[r2SCAN] Au5In intermetallic (P6_322, #182): ΔE_f = -0.10 eV per atom
[HSE06] RbAu3S2 (rubidium gold sulfide) (P-3m1, #164): ΔE_f = -0.53 eV per atom
[r2SCAN+rVV10] RbMn2AlO6 (Cm): ΔE_f = -2.43 eV per atom
[r2SCAN+U] BaYFeO4 (barium yttrium iron oxide) (Pnma, #62): ΔE_f = -2.96 eV per atom
[r2SCAN+rVV10] KCoO2 (Cmcm): ΔE_f = -1.47 eV per atom
[r2SCAN+rVV10] CsInBiSb (cesium indium bismuth antimonide) (Cmme, #67): ΔE_f = -0.38 eV per atom
[r2SCAN] C1 La1 Re2 Si2 (P4/mmm, #123), NM calculation: ΔE_f = -0.42 eV per atom
[r2SCAN] Ra3Dy4O9 (radium dysprosium oxide) (P3, #143): ΔE_f = -3.42 eV per atom
[r2SCAN] Na2 O12 P4 Pb1 (I4/mcm, #140): ΔE_f = -2.29 eV per atom
[PBE] Ba2 H1 Sb1 (I-42d, #122): ΔE_f = -0.69 eV per atom
[r2SCAN+rVV10] F4 Si1 (P4_2/nmc, #137): ΔE_f = -3.40 eV per atom
[HSE06] Li3LuO3 (lithium lutetium oxide) (P-31m, #162): ΔE_f = -2.45 eV per atom